| Formula | Case | Functional | Remark | He ion energy required to give the threshold recoil in a head-on elastic collision [eV] | Ne ion energy required to give the threshold recoil in a head-on elastic collision [eV] | Ar ion energy required to give the threshold recoil in a head-on elastic collision [eV] | Kr ion energy required to give the threshold recoil in a head-on elastic collision [eV] | Xe ion energy required to give the threshold recoil in a head-on elastic collision [eV] | Minimum incident electron energy to transfer the threshold recoil energy [keV] |
|---|---|---|---|---|---|---|---|---|---|
| bare Si(111), with adatoms and rest atoms (2×2) | recoil ejection of Si from the surface, kick along the outward normal to the Si atom, which has 3 Si-Si bonds to the surface and lies 0.70 Å below the highest atom, 1.54 nm² cell at 0 K | r2SCAN molecular dynamics | this method missed its lab check on differences between elements' cohesive energies; from the kinematics of one elastic head-on hit from behind, so not a sputtering threshold | 17.0 | 7.65 | 7.68 | 9.90 | 12.8 | 87.8 |